Simulation summary

Within r2SCAN meta-GGA, Co incorporated on the Fe sublattice in Fe1 Ir2 Pt1 (I-4m2, #119) (substituted fraction x = 1/8) is found to have a density of states within about 0.4 eV of the Fermi level of 0.778 states/eV per atom, a spin polarisation near the Fermi level of -8.32 %, a net spin moment of the cell of 28.69 μB and a largest spin moment on one atom of 3.365 μB. Within r2SCAN+SOC, neutral interstitial Ca in Ca1 La1 Pt4 Sn2 (P-6m2, #187) (32-atom supercell) is found to have a density of states within about 0.4 eV of the Fermi level of 0.418 states/eV per atom. Within r2SCAN meta-GGA, neutral antisite Fe on the Ir sublattice in Co3 Fe1 Ir4 (I4/mmm, #139) (32-atom supercell) is found to have a density of states within about 0.4 eV of the Fermi level of 1.114 states/eV per atom, a spin polarisation near the Fermi level of -13.16 % and a largest spin moment on one atom of 3.166 μB. A neutral Ru vacancy in Al1 Ru1 Zr1 (Cmcm, #63) (36-atom supercell) was studied in r2SCAN meta-GGA, where its density of states within about 0.4 eV of the Fermi level equals 0.579 states/eV per atom. Within HSE06 hybrid DFT, Ga incorporated on the B sublattice in B2 Fe1 Ta2 (P4/mbm, #127) (substituted fraction x = 1/12) is found to have a density of states within about 0.4 eV of the Fermi level of 0.221 states/eV per atom, a spin polarisation near the Fermi level of -6.67 %, a net spin moment of the cell of 13.8 μB and a largest spin moment on one atom of 2.841 μB. W2Mo9 (C2/m) was studied in GGA-PBEsol, where its density of states within about 0.4 eV of the Fermi level equals 0.621 states/eV per atom. A neutral Si vacancy (5-fold site) in Ca1 Cu4 Si3 (P4/mmm, #123) (32-atom supercell) was studied in r2SCAN meta-GGA, where its density of states within about 0.4 eV of the Fermi level equals 0.334 states/eV per atom. Al6 Cu1 Pt2 (Immm, #71) was studied in DFT-LDA, where its density of states within about 0.4 eV of the Fermi level equals 0.395 states/eV per atom. Within HSE06 hybrid DFT, beta-molybdenum digermanide is found to have a density of states within about 0.4 eV of the Fermi level of 0.104 states/eV per atom. Cu substituting for Ir (site 1 of 3) in La2ScIr4Sb3 (C222) (1 in 12) was studied in optB86b-vdW, where its density of states within about 0.4 eV of the Fermi level equals 0.622 states/eV per atom. Within r2SCAN+rVV10, Mn incorporated on the Mo sublattice (site 1 of 2) in ordered NbW0.25Mo0.75 (P4/mmm, #123) (substituted fraction x = 1/12) is found to have a density of states within about 0.4 eV of the Fermi level of 0.657 states/eV per atom. Within r2SCAN+SOC, Sn3 Y5 (P63/mcm, #193) is found to have a density of states within about 0.4 eV of the Fermi level of 0.583 states/eV per atom. Cl incorporated on the S sublattice (site 3 of 4) in S8 Sn3 Ta1 (C2/m, #12) (substituted fraction x = 1/24) was studied in r2SCAN+SOC, where its density of states within about 0.4 eV of the Fermi level equals 0.203 states/eV per atom. Within MS-B86bl, B3 Ga1 N2 P2 (Cm, #8) is found to have a density of states within about 0.4 eV of the Fermi level of 0.104 states/eV per atom. Nb substituting for V in V3Ni (Pm-3n) (1 in 24) was studied in HSE06 hybrid DFT, where its density of states within about 0.4 eV of the Fermi level equals 0.826 states/eV per atom. Within r2SCAN meta-GGA, Re incorporated on the Pd sublattice (site 1 of 2) in alpha-NbPd3 (substituted fraction x = 1/27) is found to have a density of states within about 0.4 eV of the Fermi level of 0.525 states/eV per atom.